{"formula": "Ti(HCl)Cp(NH)Cl2 adsorbed on N/Ti-terminated TiN(100)", "xc": "optB88-vdW//rev-vdW-DF2", "remark": "the same calculation in rev-vdW-DF2 missed its lab check; a bond is so stretched that an adsorbate may be little more than its pieces; some starts fell apart, so it may be short-lived", "energy of formation from Ti(s), CH4(g), HCl(g), NH3(g) and H2(g) [eV]": -1.15}
{"formula": "COOH adsorbed on Ru(0001) already carrying 9.8 O adatoms per square nanometre", "case": "slab area 1.02 × 10⁻¹⁴ cm² per cell", "xc": "optB88-vdW//rev-vdW-DF2", "remark": "the same calculation in rev-vdW-DF2 missed its lab check on clean surfaces", "E_f [H2O(g)/CH4(g)/H2(g) reference] [eV]": 1.37, "change in adsorption energy relative to the clean surface (positive = weaker binding) [eV]": 0.41}
{"formula": "interstitial-type N defect near the boundary of non-crystalline HfO2 on non-crystalline In3GaZn2O8", "case": "0.6 Å into the amorphous In3GaZn2O8 from interface 2, bonded to 2 O at charge +3, bonded to 2 Hf + 1 In + 1 O at charge -1, Fermi level at the VBM of amorphous In3GaZn2O8, against N2 molecules", "xc": "HSE06", "remark": "one site in one model; includes a wider rearrangement of the stack; not checked against measurements", "formation energy for a defect charge of 0 [eV]": 3.65, "formation energy for a defect charge of -1 [eV]": 6.20}
{"formula": "interstitial oxygen in amorphous indium gallium zinc oxide (In:Ga:Zn = 10:1:1)", "case": "site that relaxes to a peroxide ion in charge state 0, with one O bonded to In at 2.23 and 2.25 Å and the second O to Zn at 1.97 Å and In at 2.26 and 2.41 Å, EF = E_CBM, μ referenced to ½O2", "xc": "r2SCAN", "remark": "a learned potential made the glass; not checked against measurements, and a related check on crystals missed; one site in one model", "energy of formation for charge state -2 [eV]": 0.06}
{"formula": "interstitial H in amorphous In-Ga-Zn oxide (In:Ga:Zn = 1:3:2)", "case": "mean over 5 sites with 1 In + 1 Ga around the hydroxyl's O, Fermi level at the conduction band minimum, against ½H2", "xc": "HSE06", "remark": "a learned potential made the glass; not checked against measurements", "energy of formation for charge state +1 [eV]": -0.45}
{"formula": "N vacancy near the interface of SiO2 on Si3N4 (model 2)", "case": "4.9 Å deep in amorphous Si3N4 measured from interface 2, site bonded to 3 Si atoms, Fermi level at its own VBM, N2 molecules as reservoir", "xc": "r2SCAN", "remark": "one site in one model; not converged with the cell's size; not checked against measurements", "formation energy for a defect charge of 0 [eV]": 3.87, "formation energy for a defect charge of -2 [eV]": 8.77, "formation energy for a defect charge of -3 [eV]": 11.37}
{"formula": "atomic H adsorbed on Al-terminated γ-TiAl(110) precovered with 8.8 H per nm²", "case": "1.37 nm² cell", "xc": "r2SCAN+rVV10//rev-vdW-DF2", "remark": "the same calculation in rev-vdW-DF2 missed its lab check on clean surfaces; the slab's lower magnetic state isn't used", "H2(g)-referenced formation energy [eV]": -0.18, "change in adsorption energy relative to the clean surface (positive = weaker binding) [eV]": 0.45}
{"formula": "CoCl adsorbed on Si-terminated CoSi2(111) precovered with 10.8 H per nm²", "case": "1.12 nm² cell", "xc": "RPBE//rev-vdW-DF2", "remark": "the same calculation in rev-vdW-DF2 missed its lab check on clean surfaces", "ΔEf (vs. Co(s), HCl(g), H2(g)) [eV]": -0.83, "change in adsorption energy relative to the clean surface (positive = weaker binding) [eV]": 0.11}
{"formula": "SiH2 adsorbed on Si-terminated Mo3Si(110) precovered with 17.7 F per nm²", "case": "1.35 nm² cell", "xc": "r2SCAN+rVV10//rev-vdW-DF2", "remark": "the same calculation in rev-vdW-DF2 missed its lab check on clean surfaces; the surface itself rearranges; the layer rearranges into a higher form than its reference, and a lower one may exist; an adsorbed state may be short-lived", "formation energy relative to SiH4(g) and H2(g) [eV]": 1.30, "change in adsorption energy relative to the clean surface (positive = weaker binding) [eV]": 2.34}
{"formula": "CH3NC adsorbed on Al/Ru-terminated RuAl(110)", "xc": "rev-vdW-DF2", "remark": "this method missed its lab check", "E_f [CH4(g)/NH3(g)/H2(g) reference] [eV]": 1.88}
{"formula": "atomic H adsorbed on Si-terminated NiSi2(111) precovered with 15.6 Ni per nm²", "case": "1.15 nm² cell", "xc": "RPBE//rev-vdW-DF2", "remark": "the same calculation in rev-vdW-DF2 missed its lab check on clean surfaces", "H2(g)-referenced formation energy [eV]": 0.13, "change in adsorption energy relative to the clean surface (positive = weaker binding) [eV]": 0.35}
{"formula": "CHOH adsorbed on the Rh(111) surface with 1.9 preadsorbed acetylacetonate ligands per nm²", "case": "1.57 nm² cell, acac: acetylacetonate", "xc": "RPBE//rev-vdW-DF2", "remark": "the same calculation in rev-vdW-DF2 missed its lab check on clean surfaces", "E_f [CH4(g)/H2O(g)/H2(g) reference] [eV]": 2.06}
{"formula": "O interstitial defect in a low-density amorphous InGaZnO4 network (5.53 g cm⁻³)", "case": "at a site where it rests at charge 0 as a peroxide ion, with O bonded to Zn at 1.89 Å, In at 2.10 Å, and O bonded to Ga at 1.88 Å, Zn at 2.13 Å, Fermi level at the conduction band minimum, against ½O2", "xc": "DD-PBE0", "remark": "a learned potential made the glass; not checked against measurements, and a related check on crystals missed; a single hole may be bound too weakly; one site in one model", "energy of formation for charge state -1 [eV]": -0.19}
{"formula": "interstitial H near the interface of amorphous Al2O3 on ZnO(11-20)", "case": "1.9 Å into the amorphous Al2O3 from interface 1, bonded to 1 O at charge +1, bonded to 1 Al at charge -1, Fermi level at the VBM of ZnO, against H2 molecules", "xc": "HSE06", "remark": "one site in one model; not checked against measurements", "formation energy for a defect charge of +1 [eV]": -3.02, "formation energy for a defect charge of 0 [eV]": 2.43, "formation energy for a defect charge of -1 [eV]": 4.14}
{"formula": "F_i defect in amorphous Ga-Zn oxide, cation ratio Ga:Zn = 5:1", "case": "mean across sites, EF at CBM, reservoir ½F2", "xc": "HISS", "remark": "a learned potential made the glass; not checked against measurements", "energy of formation for charge state -1 [eV]": -4.23}
{"formula": "CH3CHI adsorbed on Mo(110) already carrying 10.7 F adatoms per square nanometre", "case": "slab area 1.12 × 10⁻¹⁴ cm² per cell", "xc": "optB88-vdW//rev-vdW-DF2", "remark": "the same calculation in rev-vdW-DF2 missed its lab check on clean surfaces; the layer rearranges into a higher form than its reference, and a lower one may exist; an adsorbed state may be short-lived; the layer has a lower arrangement that the search missed", "E_f [CH4(g)/HI(g)/H2(g) reference] [eV]": 0.88}